Calculated properties

## solid Ta(C8H5F3NO)(OiPr)4 (C8H5F3NO has SMILES [O-]C(=Cc1ccccn1)C(F)(F)F), molecular crystal, SG P21/c, 4 f.u./primitive cell, hypothetical packing modeled on the Nb analog
rev-vdW-DF2 results
ρ: 1.672 g/cc
lattice constant along the unique axis: 18.983 Å

## Hf0.5Zr0.5O2 in the tetragonal P42/nmc structure with Er replacing 12.5% of the cations, charge-balanced by vacancies on 3.12% of the O sites, cell and ions relaxed to zero stress, single Hf14Zr14Er4O62 SQS cell
r²SCAN results
remark: the same calculation in r2SCAN+rVV10 missed its lab check
ΔE vs. Pca2_1: -6.0 meV per formula unit

## gaseous RuHCl2, name: dichlorohydridoruthenium
binary-encounter-Bethe (BEB) theory on Hartree-Fock orbitals with an ωB97M-V threshold results
remark: not checked against measurements; Hartree-Fock's electronic state may differ from DFT's
electron-impact total ionization cross section (TICS) at 12 eV: 0.225 Å²
electron-impact total ionization cross section (TICS) at 15 eV: 1.49 Å²
electron-impact total ionization cross section (TICS) at 20 eV: 4.20 Å²
electron-impact total ionization cross section (TICS) at 30 eV: 7.75 Å²
electron-impact total ionization cross section (TICS) at 50 eV: 10.6 Å²
electron-impact total ionization cross section (TICS) at 70 eV: 11.1 Å²

## W2N (ditungsten nitride) (space group I4_1/amd), Cu_N defect
optB86b-vdW on r²SCAN geometries results
remark: not checked against measurements; the host's order may not be its lowest
heat of solution of copper (references: bulk Cu, N2): 4.80 eV

## rutile magnesium fluoride (space group P4_2/mnm), P_i defect
r²SCAN results
remark: the spin is unsure; a lower state may be missing
no. of unpaired electrons for defect charge +5: 0.0
no. of unpaired electrons for defect charge +3: 0.0
no. of unpaired electrons for defect charge +2: 1
no. of unpaired electrons for defect charge +1: 0.0
no. of unpaired electrons for defect charge 0: 1
no. of unpaired electrons for defect charge -1: 0.0

## Ta-substituted InGaZnO4 (R3m, 11.1% of the Ga sublattice, 1.4×10²¹ cm⁻³), host crystal with unmixed Ga and Zn layers at its undoped r2SCAN lattice constants, regularly spaced neutral dopants, without spin-orbit effects
TASK on r²SCAN geometries results
remark: not checked against measurements
E_F relative to the CB edge (undoped host, rigid bands, equal number of added electrons): 1.793 eV
Fermi-level density of states N(E_F) for the same number of electrons in rigid host bands: 3.1e+21 per eV per cm³

## single Cu adatom on Pd-substituted Ru(0001) (Pd in 1/4 of the top layer)
transition-state theory on r²SCAN+rVV10 results
remark: not checked against measurements; the added element's arrangement is assumed
single-path hopping rate in the most favourable direction at 25 °C: 1e+07 s⁻¹
single-path hopping rate in the most favourable direction at 100 °C: 1.2e+08 s⁻¹
single-path hopping rate in the most favourable direction at 250 °C: 1.9e+09 s⁻¹
single-path hopping rate in the most favourable direction at 400 °C: 9e+09 s⁻¹

## GaF3(01-12), fivefold site, reaction Ga* + 3 F* + 2 Sn(acac)2(g) → Ga vacancy + GaF(acac)2(g) + 2 SnF(acac)(g) at a top Ga atom (originally bonded to 5 F), periodic surface cell, 2.01 nm² in area
rev-vdW-DF2//r²SCAN+rVV10 results
remark: r2SCAN+rVV10 missed its lab check on which materials etch
overall reaction energy per atom removed: 2.37 eV